Relaxed structures from a DFT study of interstitial Ru in SiC (P63mc); 4H polytype

They can include metastable forms, forms that only their symmetry keeps from distorting, and reference structures, such as a clean host or a free molecule. Many lattices were held, and may come from another functional. Learned potentials proposed many of the starting structures, and made any amorphous part.

A supercell with the defect (80 C, 1 Ru and 80 Si atoms, charge +1, net moment 1 μB), relaxed in HSE06:
161
Lattice="-6.1558 10.6622 0 7.6948 -2.6655 -10.0772 -12.3116 -5.3311 0" pbc="T T T"
Si -3.078 -5.334 -10.072
Si -4.62 -2.668 -10.074
Si -6.156 0.001 -10.072
C -6.159 -5.333 -8.184
C -3.076 -5.331 -8.181
C -7.697 -2.667 -8.185
C -4.621 -2.668 -8.186
C -1.549 -2.67 -8.188
C 1.52 -2.657 -8.194
C 4.516 -2.614 -8.241
C -9.225 -0.006 -8.175
C -6.152 0.004 -8.181
C -3.079 -0.005 -8.187
C -0.01 -0.022 -8.191
C 3.072 -0.003 -8.194
C 1.533 2.552 -8.237
C -10.773 2.676 -8.177
C -7.574 2.736 -8.239
C -4.589 2.672 -8.193
C -1.538 2.651 -8.189
C -3.09 5.336 -8.191
C -0.063 5.294 -8.226
C -6.142 5.353 -8.194
Si -6.156 -3.554 -7.556
Si -3.083 -3.553 -7.556
Si -0.007 -3.542 -7.559
Si -4.615 -0.893 -7.556
Si -1.547 -0.901 -7.558
Si 1.533 -0.89 -7.558
Si 4.599 -0.864 -7.559
Si -0.025 1.734 -7.559
Si 3.092 1.75 -7.559
Si -6.1 1.78 -7.555
Si -3.07 1.768 -7.559
Si -9.019 1.902 -7.62
Si 1.498 4.231 -7.635
Si -4.617 4.448 -7.559
Si -1.57 4.424 -7.563
Si -7.667 4.49 -7.554
Si -3.127 7.107 -7.561
Si -0.203 7.178 -7.64
Si -4.618 -6.209 -7.54
Si -7.685 -0.894 -7.541
Ru -10.742 0.907 -6.82
C -7.697 -6.219 -5.665
C -9.233 -3.556 -5.665
C -6.157 -3.554 -5.663
C -3.078 -3.551 -5.662
C -7.681 -0.893 -5.656
C -4.614 -0.89 -5.663
C -1.54 -0.891 -5.663
C 1.538 -0.887 -5.662
C -6.133 1.784 -5.664
C -3.072 1.773 -5.665
C 0 1.769 -5.664
C -4.616 4.447 -5.665
C -1.557 4.432 -5.664
C -10.77 4.456 -5.655
C -7.679 4.459 -5.663
C -6.155 7.116 -5.663
C -3.085 7.112 -5.665
C -10.783 -0.927 -5.627
C -12.35 1.788 -5.631
C -9.148 1.827 -5.601
Si -6.158 -5.325 -5.037
Si -7.69 -2.669 -5.038
Si -4.616 -2.665 -5.04
Si -1.539 -2.663 -5.039
Si -9.179 -0.01 -4.988
Si -6.142 0.006 -5.039
Si -3.075 -0.002 -5.041
Si -0.002 -0.007 -5.037
Si 3.074 -0.001 -5.035
Si 1.539 2.643 -5.03
Si -10.754 2.718 -4.988
Si -7.642 2.697 -5.016
Si -4.599 2.672 -5.041
Si -1.539 2.655 -5.037
Si -9.223 5.341 -5.036
Si -6.145 5.345 -5.038
Si -3.086 5.335 -5.037
Si -0.057 5.299 -4.982
Si -4.622 8.003 -5.037
Si -1.559 8.008 -5.031
C -7.694 -2.663 -3.153
C -4.619 -2.667 -3.154
C -6.155 0.003 -3.154
C -3.078 0 -3.153
C -4.608 2.669 -3.156
C -12.308 5.329 -3.152
C -9.23 5.329 -3.151
C -7.696 7.995 -3.15
C -9.231 -5.33 -3.146
C -10.773 -2.671 -3.145
C -12.318 -0.004 -3.12
C -9.231 -0.001 -3.125
C 0 -0.003 -3.147
C -13.854 2.667 -3.145
C -10.771 2.667 -3.125
C -7.678 2.673 -3.137
C -1.536 2.663 -3.148
C -6.149 5.333 -3.15
C -3.077 5.333 -3.148
C -4.617 7.999 -3.146
Si -10.773 -4.447 -2.517
Si -7.685 -4.437 -2.529
Si -12.311 -1.787 -2.507
Si -9.232 -1.785 -2.511
Si -6.153 -1.774 -2.525
Si -3.081 -1.777 -2.531
Si -13.858 0.893 -2.506
Si -10.773 0.887 -2.506
Si -7.685 0.895 -2.513
Si -4.618 0.894 -2.533
Si -1.538 0.887 -2.522
Si -15.392 3.556 -2.516
Si -12.316 3.559 -2.511
Si -9.221 3.558 -2.511
Si -6.142 3.555 -2.522
Si -3.073 3.555 -2.519
Si -10.768 6.221 -2.523
Si -7.692 6.217 -2.528
Si -4.614 6.222 -2.52
Si -6.158 8.883 -2.521
C -10.771 -4.447 -0.618
C -12.311 -1.782 -0.614
C -9.234 -1.782 -0.619
C -6.154 -1.772 -0.629
C -13.853 0.891 -0.614
C -10.775 0.886 -0.617
C -7.699 0.886 -0.623
C -4.631 0.897 -0.645
C -1.539 0.886 -0.622
C -6.152 3.539 -0.636
C -15.39 3.557 -0.617
C -12.312 3.556 -0.618
C -9.232 3.551 -0.62
C -3.075 3.555 -0.622
C -13.83 6.231 -0.641
C -10.764 6.221 -0.627
C -7.693 6.207 -0.634
C -4.616 6.22 -0.62
C -9.243 8.889 -0.636
C -6.166 8.877 -0.62
Si -3.103 0.009 -0.05
Si -7.689 -2.659 -0.007
Si -9.238 -0.004 0
Si -6.162 0.002 -0.009
Si -10.774 2.663 0.001
Si -7.696 2.658 -0.005
Si -4.616 2.664 -0.01
Si -1.54 2.663 0
Si -15.362 5.347 -0.044
Si -12.301 5.334 -0.006
Si -9.232 5.326 -0.004
Si -6.157 5.306 -0.045
Si -3.078 5.33 0
Si -10.776 7.997 -0.008
Si -7.715 7.984 -0.026
Si -4.628 8.001 -0.005
Si -6.158 10.648 -0.006
